Formula & Space group & Case & Functional & Remark & Result \\
\hline
Ca2P2S6 & P21/c & interstitial H, in the growth that favours it most & r2SCAN with HSE06 band edges & further charges may be stable & formation energy at the VBM for charge state +1 -0.36 eV; formation energy at the VBM for charge state 0 2.29 eV; formation energy at the VBM for charge state -1 4.31 eV \\
WFe2 & P63/mmc & (10-10) surface, ending in half a plane of Fe over 2 Fe and W2Fe & r²SCAN & - & surface energy σ 2.92 J m⁻² \\